With r2SCAN+rVV10, we obtain for a surface O atom (bonded to 2 Zn, and to Si of the adsorbate; 0.2 Å above the adsorbate-free surface's top heavy atom) beside reacted SiH2I2 (split into H2ISi (on O and Zn) and I (on Zn)) on adsorbate-free wurtzite-type ZnO(10-10) (0.75 nm⁻² coverage) (remark: other products may be lower) a d_min(O–Zn) of 2.01 angstrom, a longest O–Zn bond length of 2.02 angstrom and a length of the O-Si bond to the adsorbed species of 1.61 angstrom.